Relaxed structures from a DFT study of these cases:
- bulk polar (Pca21) Hf0.5Zr0.5O2; ordered alloy, stress-free
- bulk rock-salt TaN; stress-free
- a shorted capacitor of polar (Pca21) Hf0.5Zr0.5O2 (001) between Ta-ended TaN(111) electrodes; 10 cation planes thick, ordered alloy, rock-salt TaN strained to fit the film, abrupt single-domain model

They can include metastable forms, forms that only their symmetry keeps from distorting, and reference structures, such as a clean host or a free molecule. Many lattices were held, and may come from another functional. Learned potentials proposed many of the starting structures, and made any amorphous part.

A periodic stack of film and electrode (30 Hf, 30 N, 120 O, 40 Ta and 30 Zr atoms), relaxed in r2SCAN+rVV10 with its third lattice vector free:
250
Lattice="5.2453 0 0 0.0046 15.1053 0 1.6692 1.3685 36.114" pbc="T T T"
Zr 2.572 7.528 0.005
Hf 5.221 10.063 0.059
O 3.507 0.976 0.745
O 0.837 1.576 0.701
O 0.847 6.591 0.658
O 3.481 10.93 0.716
O 3.451 5.897 0.765
O 0.851 11.69 0.782
O 1.424 3.97 1.117
O 4.144 8.544 1.097
O 1.485 9.016 1.065
O 4.073 13.599 1.051
O 1.454 14.081 1.052
O 4.086 3.55 1.178
Zr 2.842 15.012 2.446
Hf 0.216 2.577 2.474
Zr 2.837 4.892 2.503
Hf 0.226 7.586 2.459
Zr 2.858 10.001 2.475
Hf 0.222 12.697 2.457
O 1.984 6.634 3.139
O 4.611 0.887 3.183
O 1.981 1.605 3.158
O 4.618 5.916 3.187
O 4.625 10.979 3.165
O 1.976 11.682 3.174
O 3.917 3.541 3.725
O 1.261 3.947 3.708
O 3.916 8.593 3.673
O 1.262 8.984 3.663
O 3.905 13.634 3.671
O 1.272 14.044 3.68
Zr 2.508 2.561 5.016
Hf 5.133 4.912 5.011
Zr 2.517 7.605 4.986
Hf 5.144 9.955 4.978
Zr 2.514 12.645 4.999
Hf 5.133 14.992 4.991
O 3.366 5.881 5.648
O 3.377 10.918 5.637
O 3.367 0.844 5.658
O 0.733 1.588 5.682
O 0.745 6.625 5.669
O 0.746 11.657 5.677
O 1.435 3.954 6.244
O 4.091 8.576 6.222
O 1.446 8.99 6.218
O 4.087 13.606 6.229
O 1.439 14.027 6.23
O 4.078 3.538 6.253
Hf 5.472 2.586 7.528
Zr 2.85 4.927 7.534
Hf 5.478 7.624 7.51
Zr 2.856 9.962 7.515
Hf 5.478 12.656 7.515
Zr 2.853 14.993 7.529
O 4.625 0.87 8.192
O 2.001 1.623 8.163
O 4.631 5.908 8.183
O 2 6.661 8.161
O 4.629 10.942 8.184
O 2.004 11.693 8.157
O 3.931 3.548 8.774
O 1.286 3.962 8.772
O 3.932 8.581 8.759
O 1.287 9 8.76
O 3.934 13.613 8.765
O 1.288 14.03 8.765
Hf 5.137 4.916 10.045
Zr 2.514 7.614 10.048
Hf 5.135 9.947 10.039
Zr 2.516 12.641 10.05
Hf 5.139 14.98 10.044
Zr 2.516 2.574 10.054
O 3.363 0.837 10.681
O 0.733 1.596 10.704
O 3.363 5.878 10.677
O 0.738 6.634 10.709
O 3.365 10.908 10.681
O 0.735 11.665 10.702
O 4.08 3.541 11.295
O 1.435 3.957 11.292
O 4.079 8.573 11.295
O 1.434 8.994 11.295
O 4.081 13.605 11.295
O 1.436 14.024 11.292
Hf 5.476 2.587 12.563
Zr 2.852 4.93 12.573
Hf 5.48 7.63 12.569
Zr 2.856 9.959 12.58
Hf 5.478 12.653 12.567
Zr 2.857 14.988 12.575
O 4.632 0.865 13.225
O 2.008 1.627 13.193
O 4.636 5.905 13.223
O 2.005 6.666 13.206
O 4.635 10.931 13.226
O 2.01 11.699 13.193
O 3.935 3.548 13.813
O 1.289 3.963 13.812
O 3.938 8.576 13.828
O 1.29 9.002 13.832
O 3.937 13.609 13.821
O 1.293 14.031 13.818
Zr 2.522 2.571 15.085
Hf 5.14 4.921 15.081
Zr 2.51 7.622 15.108
Hf 5.124 9.947 15.105
Zr 2.51 12.636 15.101
Hf 5.139 14.975 15.086
O 3.361 0.829 15.716
O 0.731 1.603 15.725
O 3.358 5.873 15.71
O 3.339 10.889 15.708
O 5.957 11.686 15.719
O 0.733 6.642 15.753
O 4.083 3.541 16.334
O 1.44 3.958 16.325
O 4.075 13.601 16.346
O 1.425 14.031 16.348
O 4.061 8.566 16.368
O 1.421 9.002 16.366
Hf 5.487 2.584 17.58
Zr 2.854 4.935 17.599
Hf 5.482 7.64 17.625
Hf 5.473 12.639 17.612
Zr 2.869 14.97 17.612
Zr 2.848 9.966 17.653
O 4.655 0.856 18.245
O 2.033 1.636 18.192
O 4.652 5.886 18.231
O 2.016 6.67 18.242
O 4.669 10.874 18.193
O 2.035 11.749 18.161
O 1.304 3.954 18.844
O 3.957 3.543 18.857
O 3.946 8.542 18.912
O 1.288 9.005 18.911
O 3.946 13.591 18.876
O 1.306 14.044 18.884
Zr 2.552 2.537 20.067
Hf 5.143 4.929 20.083
Zr 2.451 12.654 20.138
Hf 5.126 14.975 20.121
Zr 2.495 7.601 20.166
Hf 5.063 9.934 20.15
O 3.247 10.844 20.531
O 5.891 11.717 20.604
O 3.374 0.826 20.698
O 6.039 1.581 20.741
O 3.388 5.876 20.721
O 5.956 6.645 20.756
O 4.113 3.549 21.435
O 1.45 3.962 21.367
O 4.001 13.582 21.399
O 3.943 8.53 21.528
O 1.318 9.006 21.453
O 1.319 14.093 21.491
Hf 5.609 2.602 22.558
Zr 2.881 4.815 22.626
Zr 2.715 10.045 22.613
Hf 5.398 12.639 22.59
Hf 5.508 7.675 22.667
Zr 2.943 14.848 22.719
O 4.636 10.756 22.902
O 2.071 12.001 22.917
O 4.284 1.238 23.187
O 1.799 6.412 23.157
O 1.709 1.279 23.54
O 4.461 6.118 23.647
Ta 4.57 10.686 24.934
Ta 1.937 12.126 24.98
Ta 1.704 3.077 25.11
Ta 4.293 1.597 25.159
Ta 4.297 4.628 25.231
Ta 1.807 6.117 25.171
Ta 4.289 7.58 25.329
Ta 1.816 9.139 25.304
Ta 4.355 13.626 25.312
Ta 1.676 15.202 25.299
N 5.387 12.079 26.35
N 5.205 3.073 26.426
N 5.359 6.081 26.416
N 5.215 9.18 26.373
N 5.175 15.233 26.492
N 2.528 1.604 26.626
N 2.503 4.546 26.599
N 2.578 10.687 26.566
N 2.511 13.696 26.597
N 2.479 7.596 26.669
Ta 5.873 4.551 27.849
Ta 3.517 6.09 27.755
Ta 5.883 7.634 27.802
Ta 3.562 9.145 27.793
Ta 5.901 10.657 27.803
Ta 3.585 12.163 27.786
Ta 5.892 13.62 27.797
Ta 5.89 1.611 27.89
Ta 3.568 3.058 27.908
Ta 3.532 15.197 27.865
N 1.686 6.112 28.945
N 1.692 9.132 28.945
N 1.702 3.095 29.031
N 1.72 12.16 28.962
N 1.675 15.165 29.004
N 4.148 7.613 29.242
N 4.143 10.638 29.248
N 4.141 4.638 29.288
N 4.143 13.658 29.275
N 4.141 1.559 29.383
Ta 2.295 4.639 30.443
Ta 5.217 6.136 30.438
Ta 2.303 7.627 30.402
Ta 5.214 9.133 30.418
Ta 2.291 10.649 30.405
Ta 5.209 12.148 30.432
Ta 2.284 1.58 30.493
Ta 5.18 3.131 30.485
Ta 2.299 13.663 30.452
Ta 5.204 15.131 30.471
N 3.316 9.136 31.821
N 3.277 12.141 31.837
N 3.311 3.142 31.856
N 3.301 6.131 31.85
N 5.908 7.6 31.917
N 5.892 10.664 31.91
N 3.294 15.12 31.871
N 5.893 1.567 31.958
N 5.923 4.647 31.961
N 5.886 13.625 31.952
Ta 2.443 7.657 33.228
Ta 5.072 9.115 33.228
Ta 2.411 10.615 33.22
Ta 4.969 12.121 33.249
Ta 2.444 1.58 33.268
Ta 5.072 3.131 33.3
Ta 2.43 4.595 33.276
Ta 5.001 6.151 33.267
Ta 2.378 13.662 33.292
Ta 5.048 15.151 33.314
O 5.998 7.602 34.532
O 5.891 10.644 34.522
O 3.172 6.124 34.598
O 3.167 12.114 34.584
O 5.846 13.515 34.578
O 5.904 4.803 34.652
Zr 4.214 13.97 36.024
Zr 4.184 3.854 36.06
Hf 6.793 6.297 36.105
Hf 6.809 16.448 36.061
